{"formula": "monoclinic BiLaCaSrO6", "sg": "No. 7", "case": "p-type conduction", "xc": "r2SCAN+SOC", "remark": "The holes are so heavy that they may hop rather than move in bands, which the calculation assumes", "Seebeck coefficient at 600 K and a carrier concentration of 1e+18 cm⁻³ [μV/K]": 820, "Seebeck coefficient at 600 K and a carrier concentration of 1e+19 cm⁻³ [μV/K]": 622, "Seebeck coefficient at 600 K and a carrier concentration of 1e+20 cm⁻³ [μV/K]": 423, "Seebeck coefficient at 600 K and a carrier concentration of 1e+21 cm⁻³ [μV/K]": 227}
{"formula": "trigonal BaCaS2O8", "sg": "No. 164", "case": "p-type conduction", "xc": "r2SCAN+SOC", "Seebeck coefficient at 600 K and a carrier concentration of 1e+18 cm⁻³ [μV/K]": 760, "Seebeck coefficient at 600 K and a carrier concentration of 1e+19 cm⁻³ [μV/K]": 562, "Seebeck coefficient at 600 K and a carrier concentration of 1e+20 cm⁻³ [μV/K]": 365, "Seebeck coefficient at 600 K and a carrier concentration of 1e+21 cm⁻³ [μV/K]": 178}